Q: What does rev-vdW-DF2 give for adsorbed Cl atom on Ni(111)?
A: The nearest surface Ni distance from adsorbate Cl is 2.27 angstrom.